Formula & System & Functional & Remark & Zn 1s BE shift (initial state only) vs. mean Zn BE of the defect-free film [eV] & Initial-state contribution to the Zn 1s binding energy shift, referenced to the same atom with no defect present [eV] \\
\hline
amorphous In-Zn oxide (In:Zn = 2:1) & Zn atom (bonded to 4 O; 3.10 Å from the defect) at an O vacancy holding one H (charge +1; as H on metal; the missing O was bonded to 3 In; nearest metals In at 2.1 Å, In at 2.2 Å, In at 2.5 Å, Zn at 3.1 Å and Zn at 3.1 Å) & r2SCAN & not checked against measurements; a learned potential made the glass; without the cell's charged background, about 0.2 eV higher per unit of positive charge; with the core hole its sign may differ & -0.18 & 0.12 \\
amorphous In-Zn mixed oxide with a molar In-to-Zn ratio of 1:2 & Zn atom (bonded to 4 O; 3.51 Å from the defect) at an O vacancy holding one H (charge -1; as H on metal; the missing O was bonded to 3 In and 2 Zn; nearest metals In at 1.8 Å, Zn at 2.1 Å, In at 2.3 Å, In at 2.8 Å and Zn at 2.9 Å) & r2SCAN & not checked against measurements; a learned potential made the glass; it may ionize in a larger cell; metals trap two of the electrons, and in HSE06 such forms are almost never as stable as charge +1; without the cell's charged background, about 0.2 eV higher per unit of positive charge; with the core hole its sign may differ & -0.05 & 0.14 \\
amorphous In-Ga-Zn-O (In:Ga:Zn = 2:1:3) & Zn atom (bonded to 4 O; 3.18 Å from the defect) at interstitial H (charge -1; as a hydroxyl; nearest metals Zn at 2.5 Å, Zn at 2.5 Å, In at 2.7 Å, Ga at 2.7 Å and Zn at 3.2 Å) & r2SCAN & not checked against measurements; a learned potential made the glass; it may ionize in a larger cell; metals trap two of the electrons, and in HSE06 such forms are almost never as stable as charge +1; without the cell's charged background, about 0.2 eV higher per unit of positive charge; with the core hole its sign may differ & 0.29 & 0.10 \\
low-density amorphous InGaZnO$_{4}$ (5.53 g/cm³) & Zn atom (bonded to 4 O; to 5 O without the defect; 3.29 Å from the defect) at interstitial H (charge +1; as a hydroxyl; nearest metals Ga at 2.3 Å, Zn at 2.3 Å, Zn at 2.7 Å, Ga at 2.8 Å and In at 3.0 Å) & r2SCAN & not checked against measurements; a learned potential made the glass; without the cell's charged background, about 0.2 eV higher per unit of positive charge; with the core hole its sign may differ & 0.22 & 0.21 \\
amorphous In-Zn mixed oxide with a molar In-to-Zn ratio of 1:5 & Zn atom (bonded to 4 O; 3.23 Å from the defect) at an O vacancy holding one H (charge -1; as H on metal; the missing O was bonded to 1 In and 3 Zn; nearest metals Zn at 1.6 Å, Zn at 1.9 Å, In at 2.1 Å, Zn at 2.5 Å and Zn at 3.1 Å) & r2SCAN & not checked against measurements; a learned potential made the glass; it may ionize in a larger cell; metals trap two of the electrons, and in HSE06 such forms are almost never as stable as charge +1; without the cell's charged background, about 0.2 eV higher per unit of positive charge; with the core hole its sign may differ & -0.22 & -0.14 \\
amorphous Ga-Zn mixed oxide with a molar Ga-to-Zn ratio of 1:2 & Zn atom (bonded to 4 O; 2.85 Å from the defect) at interstitial H (charge -1; as H on metal; nearest metals Zn at 1.6 Å, Zn at 1.7 Å, Ga at 2.5 Å, Zn at 2.9 Å and Zn at 2.9 Å) & r2SCAN & not checked against measurements; a learned potential made the glass; usually not the lowest form at this charge; includes a lasting rearrangement of the glass; without the cell's charged background, about 0.2 eV higher per unit of positive charge; with the core hole its sign may differ & -0.11 & -0.13 \\